When the (0 0 1) gamma-iron surface (5.2 Å slab) is calculated with PW91 (remark: not the ground state), the net magnetic moment μ is 2.69 μB per atom.

When Hf4Sn2SiGeO16 in P-4m2 is calculated with MACE-MPA-0 (machine-learned potential), the largest normal-mode wavenumber at the simulation cell's Brillouin-zone center is 939.4 cm⁻¹.